Calculated properties

ceria (CeO2) [Fm-3m], -0.75% uniaxial strain along [001]
functional: revTPSS
energy relative to the unstrained cell: 0.797 meV/atom
uniaxial stress, positive in tension: -2.280 GPa

perovskite potassium tantalate, uniaxial strain ∥ [111]: -2%
functional: LDA
energy relative to the unstrained cell: 4.327 meV/atom
uniaxial stress, positive in tension: -5.308 GPa

Mg4ZnS3Se2 [R3m, no. 160], (0001) in-plane biaxial strain of +0.5%
functional: LDA+U
energy relative to the unstrained cell: 0.359 meV/atom
mean in-plane stress, positive in tension: 0.541 GPa

orthorhombic perovskite yttrium indium oxide, (010) in-plane biaxial strain of +1.6%
functional: r2SCAN
energy relative to the unstrained cell: 4.971 meV/atom
mean in-plane stress, positive in tension: 3.763 GPa

CdZnSSe [P3m1, no. 156], (0001)-plane biaxial strain: -2.4%, cell clamped out of plane
functional: r2SCAN
energy relative to the unstrained cell: 12.64 meV/atom
mean in-plane stress, positive in tension: -3.690 GPa

wurtzite boron phosphide, [11-20] axis strained by +3%, remaining dimensions unchanged
functional: GFN1-xTB (tight binding)
energy relative to the unstrained cell: 11.43 meV/atom
uniaxial stress, positive in tension: 9.895 GPa

yttrium pentaphosphide (YP5) [P21/m, no. 11], uniaxial strain ∥ [010]: +0.8%
functional: r2SCAN
energy relative to the unstrained cell: 0.644 meV/atom
uniaxial stress, positive in tension: 1.262 GPa

TaTiNb4Si4 [P4/m], +0.5% biaxial strain in the (001) plane
functional: SevenNet-0 (machine-learned potential)
energy relative to the unstrained cell: 0.524 meV/atom
mean in-plane stress, positive in tension: 1.032 GPa

baddeleyite-type hafnium oxide, +1.5% [100]/[010] shear strain
functional: r2SCAN
energy relative to the unstrained cell: 1.150 meV/atom
shear stress: 2.128 GPa

alpha-quartz silica, (0001)-plane biaxial strain: +2%, cell clamped out of plane
functional: non-SCC DFTB (tight binding)
energy relative to the unstrained cell: 2.236 meV/atom
mean in-plane stress, positive in tension: 1.402 GPa

zinc tungstate (ZnWO4) [P2/c, no. 13], uniaxial strain ∥ [010]: -2%
functional: PBEsol
energy relative to the unstrained cell: 2.026 meV/atom
uniaxial stress, positive in tension: -3.020 GPa

4H-silicon carbide, (10-10) in-plane biaxial strain of +1.5%
functional: r2SCAN
energy relative to the unstrained cell: 8.085 meV/atom
mean in-plane stress, positive in tension: 8.228 GPa

InAlP2 [I-42d], -1.5% biaxial strain in the (001) plane
functional: PBEsol
energy relative to the unstrained cell: 3.695 meV/atom
mean in-plane stress, positive in tension: -1.675 GPa

Ag2TlBiCl6 [R3, no. 146], (0001) in-plane biaxial strain of +2%
functional: vdW-DF3-opt1
energy relative to the unstrained cell: 1.392 meV/atom
mean in-plane stress, positive in tension: 0.436 GPa

bismuthinite (bismuth sulfide) [Pnma, no. 62], (100) in-plane biaxial strain of +0.75%
functional: r2SCAN+D3(BJ)-ATM
energy relative to the unstrained cell: 0.705 meV/atom
mean in-plane stress, positive in tension: 0.615 GPa

Rb4Li2BiSb [Amm2, no. 38], uniaxial strain ∥ [001]: -3%
functional: PET-OMat-S (machine-learned potential)
energy relative to the unstrained cell: 1.568 meV/atom
uniaxial stress, positive in tension: -0.513 GPa

zinc-blende cadmium telluride, +0.75% [110]/[001] shear strain
functional: r2SCAN
energy relative to the unstrained cell: 0.120 meV/atom
shear stress: 0.150 GPa

Bi3InS6 [R3m, no. 160], (0001) in-plane biaxial strain of +3%
functional: LDA
energy relative to the unstrained cell: 13.31 meV/atom
mean in-plane stress, positive in tension: 2.934 GPa

stannite-type silver zinc tin sulfide, (001) in-plane biaxial strain of +1%
functional: PBEsol
energy relative to the unstrained cell: 0.767 meV/atom
mean in-plane stress, positive in tension: 0.548 GPa

Ta2Nb2Pt [Cm, no. 8], uniaxial strain ∥ [010]: +2.4%
functional: SevenNet-l3i5 (machine-learned potential)
energy relative to the unstrained cell: 2.774 meV/atom
uniaxial stress, positive in tension: 2.026 GPa

MgHg2ZnSe4 [R3m], +2.4% uniaxial strain along [0001], other dimensions held
functional: SevenNet-0 (machine-learned potential)
energy relative to the unstrained cell: 3.654 meV/atom
uniaxial stress, positive in tension: 1.725 GPa

LaNiO2 [P4/mmm, no. 123], (001)-plane biaxial strain: -2.4%, cell clamped out of plane
functional: LDA+U
remark: doubtful
energy relative to the unstrained cell: 22.05 meV/atom
mean in-plane stress, positive in tension: -12.45 GPa

CdHg3Te4 [I-42m, no. 121], +4.5% [001]/[110] shear strain
functional: r2SCAN
energy relative to the unstrained cell: 4.410 meV/atom
shear stress: 0.898 GPa

AgTlSe [Pnma, no. 62], (010) in-plane biaxial strain of -1.6%
functional: PET-OMAD-S (machine-learned potential)
energy relative to the unstrained cell: 1.671 meV/atom
mean in-plane stress, positive in tension: -0.683 GPa

MgSnO3 [P21/m], +3% biaxial strain in the (001) plane
functional: optB88-vdW
energy relative to the unstrained cell: 9.336 meV/atom
mean in-plane stress, positive in tension: 3.668 GPa

ScAlCO [P63mc], +1.6% uniaxial strain along [1-100], other dimensions held
functional: PBEsol
energy relative to the unstrained cell: 2.974 meV/atom
uniaxial stress, positive in tension: 5.351 GPa

K2CaH3F [Immm, no. 71], (001)-plane biaxial strain: +1%, cell clamped out of plane
functional: PET-MAD-S 1.6 (machine-learned potential)
energy relative to the unstrained cell: 0.857 meV/atom
mean in-plane stress, positive in tension: 0.693 GPa

Al5P2As3 [I-4m2, no. 119], (110) in-plane biaxial strain of +2%
functional: LDA
energy relative to the unstrained cell: 6.246 meV/atom
mean in-plane stress, positive in tension: 2.293 GPa

SnSi5 [I-4m2, no. 119], uniaxial strain ∥ [001]: -1.5%
functional: PBEsol
energy relative to the unstrained cell: 1.592 meV/atom
uniaxial stress, positive in tension: -1.481 GPa

K3HCl2 [P-3m1], -0.75% uniaxial strain along [11-20]
functional: LDA
energy relative to the unstrained cell: 0.093 meV/atom
uniaxial stress, positive in tension: -0.155 GPa

Al2PSb [R3m, no. 160], (0001)-plane biaxial strain: +2.4%, cell clamped out of plane
functional: LDA
energy relative to the unstrained cell: 13.15 meV/atom
mean in-plane stress, positive in tension: 3.588 GPa

Ga2AlBP4 [R3m, no. 160], (11-20) in-plane biaxial strain of -0.75%
functional: r2SCAN
energy relative to the unstrained cell: 1.419 meV/atom
mean in-plane stress, positive in tension: -1.681 GPa